Simulation summary

* fluorinated anatase TiO2(101), with 5.2 terminal F and 5.2 bridging F per nm², after adsorbing 1.7 HF per nm², 1.16 nm² cell: r²SCAN+rVV10 (remark: a rebuilt layer, which a real surface needn't reach; from a provisional projection) pre-modification mean ICOHP of intact back-bonds to F and O at surface Ti sites that receive 1 added F -4.16 eV, ICOHP_avg of unbroken back bonds to F and O (modified surface, surface Ti bonded to 1 added F) -4.38 eV